{"compound": "product complex of the gas-phase protolysis Rh(hfac)(CO)2 + CH3CH(CH3)OH → Rh(CH3CH(CH3)O)(CO)2 + Hhfac", "system": "singlet; Hhfac: hexafluoroacetylacetone (enol), hfac: hexafluoroacetylacetonate", "method": "ωB97X-D3(BJ)", "Mayer bond order (MBO) of the additional O–H bond linking the reactants": 0.12, "Hirshfeld charge of the first reactant fragment [e]": 0.00}